## (100) surface of TiN, initially bare, with 2.8 chlorine atoms added per square nanometer, recoil ejection of TiCl from the surface, 8.573 eV center-of-mass recoil of TiCl along the outward normal, with its Ti atom 2.31 Å below the highest atom and 5 Ti-N bonds to the substrate, cell area 0.71 nm², T = 0 K, one trajectory
r2SCAN molecular dynamics results
upward displacement of the TiCl after 162.96 fs: 3.51 Å

## step in which adsorbed MoO2I2 and adsorbed H react to give adsorbed MoO2I and adsorbed HI on Mo(111)
harmonic transition-state theory on RPBE//rev-vdW-DF2 results
remark: a bond is so stretched that an adsorbate may be little more than its pieces; no saddle, and the path may rise further
log10 of the forward rate constant in site⁻¹ s⁻¹ at 200 °C and unit coverages: -10.2
log10 of the forward rate constant in site⁻¹ s⁻¹ at 300 °C and unit coverages: -6.0
log10 of the forward rate constant in site⁻¹ s⁻¹ at 400 °C and unit coverages: -3.0

## slab of AlN(10-10) with one OH adsorbed at each top-layer Al site and one H at each top-layer N site, etch step *NH + HI(g) → I (held as an anion, near the surface but with no covalent bond to it) + *NH-H (HI splitting its H-I bond), cell area 0.93 nm²
HSE06-D3(BJ)//r2SCAN+rVV10 results
remark: the surface is metastable, as it has a lower form
theoretical band gap of the thin slab before the reaction step, including surface states: 5.85 eV
slab HOMO energy vs. vacuum before the reaction step: -7.55 eV
lowest unoccupied level of the slab relative to the vacuum level before reaction: -1.69 eV

## SiHI2 adsorbed on the CH3CH(CH3)O-precovered, Si-terminated C54-TiSi2(111) surface (4.4 CH3CH(CH3)O/nm²), supercell area of 1.36 nm²
RPBE//rev-vdW-DF2 results
remark: the same calculation in rev-vdW-DF2 missed its lab check on clean surfaces; the surface itself rearranges; the layer rearranges into a higher form than its reference, and a lower one may exist; the layer has a lower arrangement that the search missed; the search may have missed a lower arrangement of the layer
ΔE_form with HI, SiH4 and H2 gases as the energy reference: 1.50 eV
weakening of adsorption relative to the clean surface (positive if weaker): 2.97 eV

## wurtzite gallium nitride (space group P6_3mc, #186), Ca_Ga-Mg_Ga complex, charge -1, spin 1/2, about Cs symmetry, nucleus: Ga with 4 N at 1.93 to 1.94 Å, 1.93 Å from the atom with the most spin, mean of 2 alike
PBEsol on HSE06 geometries results
e²qQ/h for ⁶⁹Ga: 8.51 MHz
net spin within the atom's Voronoi cell: -0.002 electrons

## the gas-phase protolysis Ta(OH)3Br2 + H2O → Ta(OH)4Br + HBr
transition-state theory with Eckart tunneling on ωB97M-V//ωB97X-D3(BJ) results
remark: this method missed its lab check on rates; overstated, as the saddle lies below the reactants
log₁₀ reaction probability per collision (100 °C, high-pressure limit): -3.4
log₁₀ reaction probability per collision (200 °C, high-pressure limit): -3.8
log₁₀ reaction probability per collision (300 °C, high-pressure limit): -4.0
log₁₀ reaction probability per collision (400 °C, high-pressure limit): -4.2

## HfC (space group Fm-3m), In migration by the vacancy mechanism, on C's site, paired with a vacancy of C, rich limits set by the pure elements or spontaneous vacancies, ignoring other compounds
optB86b-vdW on r2SCAN geometries results
remark: the same calculation in r2SCAN missed its lab check; diffusion in real samples may be far faster
Q with thermal equilibrium vacancies (Hf-rich limit): 3.54 eV
Q with thermal equilibrium vacancies (C-rich limit): 4.96 eV

## Os2Al3 (space group I4/mmm), free-standing 0.22 nm thick (110) film, 1 atomic layer
PBEsol on rescaled r2SCAN geometries results
remark: this method missed its lab check on elements' work functions
work function Φ: 4.94 eV

## Cl elimination from adsorbed SiHCl3 to adsorbed SiHCl2 on Si-terminated NiSi2(111) already carrying 8.7 Cl/nm², supercell area of 1.15 nm²
harmonic transition-state theory on r2SCAN+rVV10//rev-vdW-DF2 results
remark: the same calculation in rev-vdW-DF2 missed its lab check on clean surfaces' barriers; the surface itself rearranges; the barrier may be too high, as the path starts above the reactants' lowest state; the layer rearranges into a higher form than its reference, and a lower one may exist
log10 k_f(200 °C) in s⁻¹: -22.1
log10 k_f(300 °C) in s⁻¹: -16.2
log10 k_f(400 °C) in s⁻¹: -12.1

## WN(0001)/w-Al0.86B0.14N(0001)/WN(0001) junction in short circuit with N termination of both electrodes, WN of NiAs structure type constrained to the film's in-plane cell, ordered alloy 8 cationic layers thick with minority cations along zigzag chains, one domain, sharp interfaces
PBEsol with a finer k-mesh on r2SCAN+rVV10 geometries results
remark: the same calculation in HSE06 missed its lab check; the electrode is strained by up to 5.5%; an electrode reconstructed
E_C − E_F at the interface that the polarisation points away from: 3.65 eV
φ_Bn at the interface where P points from the film into the electrode: 4.10 eV
p-type SBH (polarization away from the interface): 0.81 eV
hole barrier height for polarization directed toward the interface: 0.37 eV

## one iron atom adsorbed on a 1T-phase PtSe2 monolayer
DFT (PBEsol) results
remark: the same calculation in r2SCAN+rVV10 missed its lab check on metal adatoms
adatom adsorption energy E_ads (gas-phase atom as zero, negative if bound): -2.828 eV

## beta-Ga2O3 (space group C2/m), In on Ga's site next to S on O's site, charge +1, spin 1/2, on the O site with 3 Ga at a mean 1.91 Å and the Ga site with 6 O at a mean 2.00 Å, about C1 symmetry, nucleus: In with 5 O at 2.06 to 2.18 Å and 1 S at 2.53 Å, part of the defect, 2.53 Å from the atom with the most spin
DD-PBE0 on HSE06 geometries results
remark: this charge is never the stable one; the isotropic part lacks core polarization
isotropic hyperfine coupling constant a_iso for ¹¹⁵In: 66.2 MHz
axial component of the ¹¹⁵In hyperfine tensor, (A∥ − a_iso)/2: 23.2 MHz

## ordered Ga0.75Al0.25P (space group P-43m, #215), Mn_i defect, ordered compound, μ_i set to the pure elements
HSE06 hybrid DFT results
remark: a lower state may be missing; a hybrid suits this metal reservoir poorly; not checked against measurements
midgap formation energy: 1.40 eV
preferred defect charge q with the electron chemical potential at mid-gap: 2 e
formation energy (charge +2, Fermi level at VBM): -0.89 eV
formation energy (charge +1, Fermi level at VBM): 0.43 eV
formation energy (charge 0, Fermi level at VBM): 2.41 eV

## amorphous In-Zn oxide (In:Zn = 2:1), O atom (bonded to 4 In; 3.09 Å from the defect) at an O vacancy holding two H (charge +2; as one H on metal and a hydroxyl; the missing O was bonded to 4 In; nearest metals In at 2.1 Å, In at 2.3 Å, In at 2.3 Å, In at 2.7 Å and Zn at 3.7 Å)
HSE06 on r2SCAN geometries results
remark: such values missed their lab check; a learned potential made the glass
C_Q(¹⁷O): 2.35 MHz

## Si(111)–SiO2 interface, Si dangling bond (backed by two O and one Si) (charge +1; 1.2 Å into the amorphous SiO2 from the interface; nearest its centre are Si at 0.0 Å, O at 1.6 Å and O at 1.6 Å) in a stack
PBEsol on HSE06 geometries results
remark: atoms' shifts narrowly missed their lab check; one small model of the interface
defect-induced Si 2p BE shift in the initial-state approximation (one atom, 0.0 Å from the defect center): 1.99 eV
mean initial-state O 1s core-level shift (CLS) in binding energy due to the defect for 2 atoms at 1.6 Å from its centre: 1.51 eV
defect-induced Si 2p BE shift in the initial-state approximation (one atom, 2.3 Å from the defect center): 1.11 eV
defect-induced Si 2p BE shift in the initial-state approximation (one atom, 3.1 Å from the defect center): 0.81 eV
defect-induced Si 2p BE shift in the initial-state approximation (one atom, 3.2 Å from the defect center): 0.81 eV
defect-induced O 1s BE shift in the initial-state approximation (one atom, 3.2 Å from the defect center): 0.63 eV

## α-Al2O3 (space group R-3c), Y on Al's site next to Y on Al's site, in its lowest form at each charge
r2SCAN meta-GGA results
remark: the supercell may bias an open shell's anisotropy; not checked against measurements
minimum eigenvalue of the elastic dipole tensor P(q = -1), electron chemical potential at the VBM (positive for a defect that expands the host): 28.5 eV
elastic dipole tensor, middle principal component, q = -1, E_F at VBM, positive if the defect expands the lattice: 51.9 eV
highest elastic dipole principal value for the defect with charge -1, Fermi level at the top of the valence band (expansion positive): 60.2 eV

## reaction Co(tmeda)Cl2(g) + 5/3 Al(CH3)3(g) → CoAl(s) + 2/3 AlCl3(g) + 9/2 C2H4(g) + 2 HCN(g) + 11/2 H2(g), tmeda: tetramethylethylenediamine
r2SCAN+rVV10//rev-vdW-DF2 results
remark: this method missed its lab check, putting depositions too far uphill
ΔE_elec of reaction: 7.15 eV
free energy change of the reaction at 200 °C, 1 bar of each gas: -0.53 eV
free energy change of the reaction at 300 °C, 1 bar of each gas: -1.83 eV
free energy change of the reaction at 400 °C, 1 bar of each gas: -3.14 eV

## Sn-O bond breaking by OH⁻(aq) in SnO2 modeled as a Sn(OH)F2-OSn(OH)3 cluster, hydrolytic pathway, 1 M etchant, 3 added explicit waters
ωB97M-V/C-PCM//B3LYP-D4 results
remark: this method missed its lab check; the change with temperature is unreliable; the metal has fewer neighbors than in many solids, so may react far more easily than its film; the metal may hold too few waters; ωB97M-V's barriers on metals are below measured ones; forms with a further bridge, which can be much lower, were left out
log10 of the per-bond transition state theory rate in s⁻¹ at 80 °C in 1 M etchant: 4.6

## a-In-Zn-O (cation ratio In:Zn = 1:3), Zn atom (bonded to 4 O; to 5 O without the defect; 3.90 Å from the defect) at an O vacancy (charge +2; the missing O was bonded to 2 In and 1 Zn; nearest metals In at 2.4 Å, In at 2.4 Å, Zn at 2.7 Å, Zn at 3.0 Å and Zn at 3.4 Å)
r2SCAN meta-GGA results
remark: not checked against measurements; a learned potential made the glass; without the cell's charged background, about 0.2 eV higher per unit of positive charge; with the core hole its sign may differ
initial-state zinc 1s core-electron binding energy minus its mean value in the film without defects: 0.21 eV
initial-state Zn 1s core-level binding energy shift relative to the same atom in the defect-free structure: 0.24 eV

## monoclinic hafnium oxide, Ba_Hf-Ta_Hf complex, charge -2, spin 1/2, about C1 symmetry, nucleus: Ba with 7 O at 2.36 to 2.59 Å, part of the defect, 3.35 Å from the atom with the most spin
HSE06 hybrid DFT results
net spin within the atom's Voronoi cell: 0.001 electrons

## bare GaP(110), etch step (*P)2(*PCl)GaCl → the surface without it + GaCl(g) (GaCl leaving; once the site has reacted with 1 Cl2), 1.25 nm² cell
RPBE//r2SCAN+rVV10 results
remark: not checked against measurements; it's only for a move to another site; the saddle may be that of another motion
reaction barrier: 2.54 eV
backward barrier from the adsorbed product state: 1.28 eV
overall barrier including desorption (largest rise from any state to a later one): 2.54 eV

## amorphous indium gallium zinc oxide with an atomic ratio of In:Ga:Zn = 3:1:1, O atom (bonded to 2 In and 2 Zn; 3.38 Å from the defect) at an O vacancy with one H 3.9 Å away (charge -1; as H on metal; the missing O was bonded to 2 In and 1 Zn; the metals nearest to the vacant site are Ga at 1.1 Å, Zn at 1.8 Å, Zn at 2.0 Å, In at 3.3 Å and Zn at 3.4 Å)
r2SCAN meta-GGA results
remark: such values missed their lab check; a learned potential made the glass; it may ionize in a larger cell; metals trap two of the electrons, and in HSE06 such forms are almost never as stable as charge +1
C_Q(¹⁷O): 2.58 MHz
η_Q: 0.60

## non-centrosymmetric orthorhombic Pca21 ZrO2 with Se on 6.25% of the anion positions, no applied stress, Zr32O60Se4 supercell, polarization reversed uniformly by way of the tetragonal phase
r2SCAN+rVV10 results
remark: the tetragonal structure is no minimum here, so the path may pass by others
V‡ per cation site: 37.00 Å³
theoretical band-gap energy (at the transition state): 2.3 eV

## gaseous AsOI2, name: diiodooxoarsenic
binary-encounter-Bethe (BEB) theory on G0W0 levels//ωB97X-D3(BJ) results
remark: not checked against measurements
electron-impact total ionization cross section (TICS) at 70 eV: 15.6 Å²
electron-impact total ionization cross section (TICS) at 100 eV: 14.5 Å²
electron-impact total ionization cross section (TICS) at 200 eV: 10.9 Å²
electron-impact total ionization cross section (TICS) at 500 eV: 6.11 Å²
electron-impact total ionization cross section (TICS) at 1000 eV: 3.63 Å²